{"formula": "TiAgCuAl", "sg": "P4mm", "case": "(110) surface, 4.0 Å film", "xc": "EAM (force field)", "surface energy γ [J/m2]": 1.27}
{"formula": "ErGa", "sg": "Cmcm", "case": "(100) surface, d_slab = 4.3 Å", "xc": "GGA-PBEsol", "surface energy γ [J/m2]": 1.09}
{"formula": "MgScRhZn", "sg": "F-43m", "case": "(110) surface, 6.8 Å film", "xc": "DFT-LDA", "remark": "doubtful: it includes the strain energy of another functional's geometry", "surface energy γ [J/m2]": 1.64}
{"formula": "BaNiGa3", "sg": "I4mm", "case": "(100) surface, d_slab = 8.8 Å", "xc": "SevenNet-l3i5 (machine-learned potential)", "surface energy γ [J/m2]": 0.51}
{"formula": "Si5C3", "sg": "P3m1", "case": "(11-20) surface, d_slab = 4.8 Å", "xc": "MS-PBEl", "remark": "doubtful: it includes the strain energy of another functional's geometry", "surface energy γ [J/m2]": 1.52}
{"formula": "CaPt2GaSn", "sg": "P4/nmm", "case": "(100) surface, d_slab = 8.5 Å", "xc": "HSE06 hybrid DFT", "remark": "doubtful: it includes the strain energy of another functional's geometry", "surface energy γ [J/m2]": 0.91}
{"formula": "BaPdO3", "sg": "C2/m", "case": "(010) surface, 5.6 Å film", "xc": "GGA-PBEsol", "surface energy γ [J/m2]": 0.68}
{"formula": "Sc2GaAlN4", "sg": "C2/m", "case": "(010) surface, d_slab = 4.6 Å", "xc": "GGA-PBEsol", "surface energy γ [J/m2]": 2.77}
{"formula": "V8Mo3", "sg": "C2/m", "case": "(001) surface, d_slab = 11.3 Å", "xc": "HSE06 hybrid DFT", "remark": "doubtful: it includes the strain energy of another functional's geometry", "surface energy γ [J/m2]": 3.10}
{"formula": "BaAgF6", "sg": "R-3m", "case": "(11-20) surface, d_slab = 7.5 Å", "xc": "r2SCAN meta-GGA", "surface energy γ [J/m2]": 0.20}
{"formula": "TaNbC2", "sg": "R3m", "case": "(11-20) surface, 9.3 Å film", "xc": "N12", "remark": "doubtful: it includes the strain energy of another functional's geometry", "surface energy γ [J/m2]": 3.55}
{"formula": "LaZnNiGe2", "sg": "I-4m2", "case": "(100) surface, d_slab = 4.1 Å", "xc": "vdW-DF2", "remark": "doubtful: it includes the strain energy of another functional's geometry", "surface energy γ [J/m2]": 0.76}
{"formula": "Zn2GaPN4", "sg": "I-4", "case": "(100) surface, 11.1 Å film", "xc": "GGA-PBEsol", "surface energy γ [J/m2]": 2.80}
{"formula": "SrSnS2", "sg": "Pmn21", "case": "(100) surface, d_slab = 8.3 Å", "xc": "GGA-PBEsol", "surface energy γ [J/m2]": 0.50}
{"formula": "LaCuCoP2", "sg": "I-4m2", "case": "(100) surface, d_slab = 3.9 Å", "xc": "BLYP", "remark": "doubtful: it includes the strain energy of another functional's geometry", "surface energy γ [J/m2]": 0.72}
{"formula": "SrPt2In2", "sg": "C2/m", "case": "(010) surface, d_slab = 8.8 Å", "xc": "BEEF-vdW", "remark": "doubtful: it includes the strain energy of another functional's geometry", "surface energy γ [J/m2]": 0.81}
{"formula": "Sc6Ga2N", "sg": "Fm-3m", "case": "(111) surface, d_slab = 10.0 Å", "xc": "r²SCAN+rVV10", "surface energy γ [J/m2]": 1.52}
{"formula": "Ti7Co6", "sg": "R-3m", "case": "(10-11) surface, d_slab = 4.2 Å", "xc": "PBEsol+SOC", "remark": "doubtful: it includes the strain energy of another functional's geometry", "surface energy γ [J/m2]": 2.77}
{"formula": "SrCuSF", "sg": "P4/nmm", "case": "(100) surface, d_slab = 9.7 Å", "xc": "HSE06 hybrid DFT", "surface energy γ [J/m2]": 0.64}
{"formula": "BaPd2InGe", "sg": "P4/nmm", "case": "(100) surface, 9.0 Å film", "xc": "HSE06 hybrid DFT", "remark": "doubtful: it includes the strain energy of another functional's geometry", "surface energy γ [J/m2]": 0.74}
{"formula": "SiGeO4", "sg": "Cmmm", "case": "(010) surface, 6.1 Å film", "xc": "GGA-PBEsol", "surface energy γ [J/m2]": 0.91}
{"formula": "BaRhIrSn2", "sg": "P4/nmm", "case": "(100) surface, d_slab = 4.6 Å", "xc": "HSE06 hybrid DFT", "remark": "doubtful: it includes the strain energy of another functional's geometry", "surface energy γ [J/m2]": 0.82}
{"formula": "TaNbInC", "sg": "P-6m2", "case": "(11-20) surface, d_slab = 7.9 Å", "xc": "GGA-PBEsol", "surface energy γ [J/m2]": 2.56}
{"formula": "Zr2Ag3", "sg": "P4/nmm", "case": "(100) surface, 7.0 Å film", "xc": "r²SCAN+D3(BJ)-ATM", "surface energy γ [J/m2]": 1.92}